DFT results

(110)-oriented silicon in which every top surface atom carries one H atom, etch step (*Si)(*SiH)2SiH + H2O(g) → (*Si)(*SiH)2Si(OH) + H2(g) (H2O replacing H), periodic slab with a lateral area of 1.25 nm² by RPBE//r2SCAN+rVV10 (remark: not checked against measurements) → E_ads of the reactant (negative if bound) 0.05 eV, reaction energy from separated reactants to separated products -0.37 eV, energy of the adsorbed products relative to the separated reactants -0.35 eV, desorption energy of the gas-phase product -0.02 eV
amorphous SiO2 with 4.1 OH per nm², reaction O-H* + SiPh(OMe)3 → O-Si(OMe)3* + C6H6 (first ligand exchange), 1.45 nm² cell by rev-vdW-DF2//r2SCAN+rVV10 (remark: not checked against measurements; one patch of a glass that a learned potential made) → reactant adsorption energy (negative if bound) -1.37 eV, reaction energy from separated reactants to separated products -1.87 eV, energy of reaction from isolated reactants to isolated products, at the best site identified -1.94 eV, reaction energy ΔE, separated reactants → adsorbed products (before desorption) -2.00 eV, desorption energy of the gaseous product 0.13 eV